Simulation summary

Calculations on antiperovskite SnSm3N with HSE06 (remark: 4f levels left out) yield a theoretical band gap of 0.00 eV.

With HSE06, we obtain for the gallium titanium oxide Ga4TiO8 [C2/m, #12] a formation energy of -2.25 eV/atom.